r²SCAN run on NiIr3Sb8 in No. 10 finished: absorption of a small sphere in water (400 to 700 nm) = 8.6 μm²/μm³, absorption of a small sphere in water (700 to 1350 nm) = 5.5 μm²/μm³
r2SCAN+rVV10 run on YZrSb in No. 129 finished: absorption of a small sphere in water (400 to 700 nm) = 14 μm²/μm³, absorption of a small sphere in water (700 to 1350 nm) = 7.5 μm²/μm³
r²SCAN run on Eu3Pd2 in No. 148 finished: absorption of a small sphere in water (400 to 700 nm) = 23 μm²/μm³, absorption of a small sphere in water (700 to 1350 nm) = 6.4 μm²/μm³
r²SCAN run on YScMg2Pd4 in R-3m finished: absorption of a small sphere in water (400 to 700 nm) = 34 μm²/μm³, absorption of a small sphere in water (700 to 1350 nm) = 3.4 μm²/μm³